Simulation summary

We ran BEEF-vdW on rescaled rev-vdW-DF2 geometries on Al/Ir-terminated IrAl(110) with one outermost Al atom replaced by Mg (remark: the same calculation in rev-vdW-DF2 missed its lab check on pure metals) and found that its E_f(Mg_Al) with respect to solid Mg and Al is 0.54 eV and its energy of segregation from the corresponding site 4.4 Å deep to this site (negative if favorable) is -0.22 eV.
We ran RPBE on rescaled rev-vdW-DF2 geometries on Mo(100) with one Mo atom 4.6 Å below the surface replaced by Cl (remark: the same calculation in rev-vdW-DF2 missed its lab check on pure metals) and found that its reaction energy for substituting Cl for Mo, consuming HCl(g) and yielding ½ H2(g) and Mo(s) is 4.69 eV.
When H_Si in WSi2(112) (tetragonal phase, Si termination, depth 0.5 Å) (H sits at the side of the vacancy, whose formation is included) is calculated with RPBE on rescaled rev-vdW-DF2 geometries (remark: the same calculation in rev-vdW-DF2 missed its lab check on pure metals; a whole plane shifted sideways, so it may depend on the slab's size), the substitution energy (H taken from gaseous ½ H2, Si returned to solid Si) is 0.77 eV and the energy of segregation from the corresponding site 4.4 Å deep to this site (negative if favorable) is -1.49 eV.
When substitutional Ti on one Al site 5.4 Å below the Al-terminated Al3Ti(110) surface is calculated with r2SCAN+rVV10 on rescaled rev-vdW-DF2 geometries (remark: the same calculation in rev-vdW-DF2 missed its lab check on pure metals), the E_f(Ti_Al) with respect to solid Ti and Al is 0.84 eV.
We ran rev-vdW-DF2 on Ir(111) with one top-layer Ir atom replaced by Co (remark: this method missed its lab check on pure metals) and found that its substitutional defect formation energy E_f (μ_Co from ferromagnetic bulk Co, μ_Ir from bulk Ir) is 0.19 eV and its energy of segregation from the corresponding site 4.4 Å deep to this site (negative if favorable) is 0.00 eV.
When Hf in place of one Co atom 4.3 Å below the Co/Si-terminated CoSi(100) surface is calculated with BEEF-vdW on rescaled rev-vdW-DF2 geometries (remark: the same calculation in rev-vdW-DF2 missed its lab check on pure metals; the clean slab may be magnetic), the substitution energy of Hf for Co relative to solid Hf and ferromagnetic bulk Co is 2.62 eV.
When substitutional S at the Cu site 1.0 Å below the Al-terminated θ-CuAl2(001) surface (sulfur relaxes away from the ideal site) is calculated with BEEF-vdW on rescaled rev-vdW-DF2 geometries (remark: the same calculation in rev-vdW-DF2 missed its lab check on pure metals), the incorporation energy of S in place of Cu (vs. gaseous H2S less H2 for S, crystalline Cu for the removed atom) is -0.99 eV.
When Ag in place of one Ni atom 3.8 Å below the Ni-terminated δ-Ni2Si(100) surface (axes b < a < c) is calculated with rev-vdW-DF2 (remark: this method missed its lab check on pure metals; the clean slab may be magnetic), the substitution energy of Ag for Ni relative to solid Ag and ferromagnetic bulk Ni is 1.94 eV.
We ran RPBE on rescaled rev-vdW-DF2 geometries on Ru(10-10) with one Ru atom 4.6 Å below the surface replaced by Ag (remark: the same calculation in rev-vdW-DF2 missed its lab check on pure metals) and found that its E_f(Ag_Ru) with respect to solid Ag and Ru is 1.79 eV.
When Cu in place of one Pt atom 2.3 Å below the Pt(111) surface is calculated with BEEF-vdW on rescaled rev-vdW-DF2 geometries (remark: the same calculation in rev-vdW-DF2 missed its lab check on pure metals), the E_f(Cu_Pt) with respect to solid Cu and Pt is -0.56 eV and the energy of segregation from the corresponding site 4.6 Å deep to this site (negative if favorable) is -0.07 eV.
We ran RPBE on rescaled rev-vdW-DF2 geometries on Cu(100) with one Cu atom 5.4 Å below the surface replaced by F (remark: the same calculation in rev-vdW-DF2 missed its lab check on pure metals) and found that its reaction energy for substituting F for Cu, consuming HF(g) and yielding ½ H2(g) and Cu(s) is 2.10 eV.
We ran r2SCAN+rVV10 on rescaled rev-vdW-DF2 geometries on C_Ti in C49-TiSi2(021) (Si termination, site depth 1.0 Å) (axes a < c < b, C relaxes off the site) (remark: the same calculation in rev-vdW-DF2 missed its lab check on pure metals; the real surface would probably be partly covered by its own adatoms; metastable, as a structure with a displaced host atom lies lower) and found that its ΔE_f(C_Ti) vs. CH4(g) − 2 H2(g) and solid Ti is 5.05 eV and its energy of segregation from the corresponding site 4.5 Å deep to this site (negative if favorable) is -0.87 eV.
When Mo in place of one Ti atom 4.2 Å below the TiN(100) surface is calculated with rev-vdW-DF2 (remark: this method missed its lab check on pure metals), the E_f(Mo_Ti) with respect to solid Mo and Ti is 3.16 eV.
We ran BEEF-vdW on rescaled rev-vdW-DF2 geometries on Cl in place of one Si atom 5.1 Å below the Si/Ti-terminated Ti5Si3(0001) surface (remark: the same calculation in rev-vdW-DF2 missed its lab check on pure metals) and found that its reaction energy for substituting Cl for Si, consuming HCl(g) and yielding ½ H2(g) and Si(s) is 2.44 eV.
We ran BEEF-vdW on rescaled rev-vdW-DF2 geometries on a single Sb-for-Al substitution 4.1 Å under the mixed Al–Co termination of CoAl(110) (remark: the same calculation in rev-vdW-DF2 missed its lab check on pure metals) and found that its Sb-on-Al defect formation energy E_f (chemical potentials: gas-phase SbH3 − 3/2 H2 for Sb, elemental solid for Al) is 0.81 eV.
When substitutional Ru on one Al site 2.8 Å below the Al-terminated RuAl(100) surface is calculated with rev-vdW-DF2 (remark: this method missed its lab check on pure metals; magnetic, but relaxed without spin), the E_f(Ru_Al) with respect to solid Ru and Al is 2.32 eV.
We ran r2SCAN+rVV10 on rescaled rev-vdW-DF2 geometries on Cl in place of one Pd atom 3.9 Å below the Pd(100) surface (remark: the same calculation in rev-vdW-DF2 missed its lab check on pure metals) and found that its reaction energy for substituting Cl for Pd, consuming HCl(g) and yielding ½ H2(g) and Pd(s) is 2.05 eV.
When one Nb atom filling a single Si vacancy in the top atomic layer of the Si-terminated (111) facet of NiSi2 (niobium relaxes away from the ideal site) is calculated with RPBE on rescaled rev-vdW-DF2 geometries (remark: the same calculation in rev-vdW-DF2 missed its lab check on pure metals), the E_f(Nb_Si) with respect to solid Nb and Si is 0.24 eV and the energy of segregation from the corresponding site 4.6 Å deep to this site (negative if favorable) is -0.36 eV.
We ran rev-vdW-DF2 on N_Mo in MoSi2(110) (tetragonal, Mo/Si termination, site depth 2.3 Å) (nitrogen relaxes away from the ideal site) (remark: this method missed its lab check on pure metals; metastable, as the impurity lies over 1 eV lower away from the site) and found that its N-on-Mo defect formation energy E_f (chemical potentials: gas-phase NH3 − 3/2 H2 for N, elemental solid for Mo) is 4.77 eV and its energy of segregation from the corresponding site 4.6 Å deep to this site (negative if favorable) is -0.09 eV.
When F in place of one Co atom 1.9 Å below the Co/Si-terminated CoSi2(110) surface (F relaxes off the site) is calculated with r2SCAN+rVV10 on rescaled rev-vdW-DF2 geometries (remark: the same calculation in rev-vdW-DF2 missed its lab check on pure metals; metastable, as the impurity lies over 1 eV lower away from the site), the E_sub (F from HF(g) − ½ H2(g), Co to FM bulk Co) is 2.46 eV and the energy of segregation from the corresponding site 3.8 Å deep to this site (negative if favorable) is 0.12 eV.
When Rh(111) with one top-layer Rh atom replaced by Mg is calculated with BEEF-vdW on rescaled rev-vdW-DF2 geometries (remark: the same calculation in rev-vdW-DF2 missed its lab check on pure metals), the E_f(Mg_Rh) with respect to solid Mg and Rh is -1.33 eV and the energy of segregation from the corresponding site 4.3 Å deep to this site (negative if favorable) is -0.68 eV.
When Sn in place of one Si atom 4.1 Å below the Si-terminated NbSi2(10-12) surface is calculated with BEEF-vdW on rescaled rev-vdW-DF2 geometries (remark: the same calculation in rev-vdW-DF2 missed its lab check on pure metals), the E_f(Sn_Si) with μ_Sn from solid α-Sn and μ_Si from solid Si is 1.65 eV.
When one hafnium atom incorporated on the tantalum sublattice of TaSi2 at 1.2 Å below the silicon-terminated (10-12) face is calculated with RPBE on rescaled rev-vdW-DF2 geometries (remark: the same calculation in rev-vdW-DF2 missed its lab check on pure metals), the E_f(Hf_Ta) with respect to solid Hf and Ta is -0.30 eV and the energy of segregation from the corresponding site 4.2 Å deep to this site (negative if favorable) is -0.37 eV.
When one carbon atom incorporated on the nickel sublattice of NiAl at 4.3 Å below the aluminum-terminated (100) face (carbon relaxes away from the ideal site) is calculated with r2SCAN+rVV10 on rescaled rev-vdW-DF2 geometries (remark: the same calculation in rev-vdW-DF2 missed its lab check on pure metals; the clean slab may be magnetic; run without spin, though it may be magnetic), the ΔE_subst with CH4(g) → C + 2 H2(g) as the C source and ferromagnetic Ni(s) as the Ni sink is 4.99 eV.